Calculated properties

crystal  space group  method  min. optical phonon freq. at Γ (imag. as negative) [1/cm]
TaNb4N5  R-3m  MACE-MPA-0 (machine-learned potential)  -58.68
AsNi2GaO6  R3, no. 146  DFT-PBEsol  167.2
Gd2S2Te  I4/mmm, no. 139  PET-OMat-S (machine-learned potential)  -39.50
YLa5As6  C2/m, no. 12  SevenNet-0 (machine-learned potential)  72.00